Computed values

Compound  Space group  Method  net magnetization [μB per atom]
Sb4Te5Se  Cm  r²SCAN+rVV10  0.00